Computed values

At the PBEsol level, Ag6 cluster adsorbed on clean RuAl(110) (most stable of the structures adsorbed flat) shows a shortest Ag-Ag bond length in the cluster of 2.84 Å, a distance to the nearest surface Ru atom of 2.63 Å, a net Bader charge of the cluster of -1.03 e, a sum of the Hirshfeld spin moments of the cluster atoms of 0.0 Bohr magnetons and a cluster–support adhesion energy, E_adh (gas-phase cluster fixed in the adsorbed geometry as reference, positive for binding) of 9.34 eV.
According to r2SCAN, an O atom (bonded to 3 In; 3.28 Å from the defect) at an O vacancy holding one H (charge -1; as H on metal; the missing O was bonded to 1 In, 1 Ga and 1 Zn; nearest metals Ga at 1.6 Å, In at 1.9 Å, Zn at 1.9 Å, Ga at 3.2 Å and In at 3.5 Å) in amorphous InGaZnO4 (cooled at 3 K/ps) (remark: such values missed their lab check; a learned potential made the glass; metals trap two of the electrons, and in HSE06 such forms are almost never as stable as charge +1; includes a lasting rearrangement of the glass) has a ¹⁷O C_Q of 4.52 MHz and a quadrupolar asymmetry of 0.56.
According to DD-PBE0 on HSE06 geometries, B-site Si neighboring a B vacancy in hexagonal BN (at the measured lattice, charge -3, spin 1/2, about C1 symmetry, nucleus: N with 2 B at 1.38 to 1.39 Å, 2.56 Å from the atom with the most spin) has an isotropic hyperfine parameter A_iso of ¹⁴N of 7.68 MHz, a dipolar hyperfine coupling T of ¹⁴N (A∥ = A_iso + 2T) of 0.95 MHz, a ¹⁴N nuclear quadrupole coupling constant of -2.29 MHz and a local spin population from Voronoi analysis of 0.021 electrons.
According to DD-PBE0 on HSE06 geometries, Hf-site Sr neighboring Hf-site Ta in m-HfO2 (charge -2, spin 1/2, about C1 symmetry, nucleus: Hf with 7 O at 2.07 to 2.26 Å, 3.41 Å from the atom with the most spin) (remark: hardly checked against measurements for such a metal; the isotropic part lacks core polarization) has an isotropic component of the ¹⁷⁷Hf hyperfine tensor of 8.34 MHz and a ¹⁷⁷Hf anisotropic hyperfine parameter b (A∥ = a + 2b) of 0.30 MHz.
At the r2SCAN level, a free-standing 1.17 nm diameter [2-1-10] nanowire of VSi2 (P6222) (39 atoms per repeat, as V13Si26) (remark: not checked against measurements; partly reconstructed from the ideal cut; magnetic here, unlike the bulk, perhaps spuriously) shows an energy per atom relative to the bulk crystal at 0 K of 0.598 eV/atom and an effective surface energy γ_eff at 0 K (excess energy per nominal area) of 2.24 J m-2.
According to harmonic transition-state theory on r2SCAN+rVV10//rev-vdW-DF2, surface decomposition of CH2CHCC* to CHCHCC* + H* on the Al termination of Ni2Al3(10-11) (remark: the same calculation in rev-vdW-DF2 missed its lab check on barriers) has a log10(kf/s⁻¹) at 200 °C of -0.7, a log10(kf/s⁻¹) at 300 °C of 1.8, a log10(kf/s⁻¹) at 400 °C of 3.5 and a log10 of the site-normalized backward rate constant in s⁻¹ at unit coverages, 300 °C of 3.0.
At the LDA level, perovskite (CaTiO3)_8 containing 1 Ti-site Zn and 2 Ca-site La (most favorable arrangement found, cell and ions relaxed, space group P1, referred to pseudo-cubic axes a ≤ b ≤ c) (remark: the same calculation in PBEsol on the r2SCAN+rVV10 structure missed its lab check) shows an optical dielectric constant along the a axis of 6.03, an electronic dielectric constant ε∞ along b of 5.96 and an ε∞ along c of 6.03.
According to r2SCAN, an In atom (bonded to 6 O; to 5 O without the defect; 2.72 Å from the defect) at an O vacancy holding one H (charge +1; as H on metal; the missing O was bonded to 2 In and 2 Ga; nearest metals Ga at 1.8 Å, Ga at 2.6 Å, In at 2.7 Å, Ga at 3.5 Å and Ga at 3.5 Å) in non-crystalline In-Ga oxide of metal composition In:Ga = 2:1 (remark: such values missed their lab check, which had only other elements; a learned potential made the glass; includes a lasting rearrangement of the glass) has an indium-115 quadrupolar coupling C_Q of -403 MHz and a quadrupolar asymmetry of 0.52.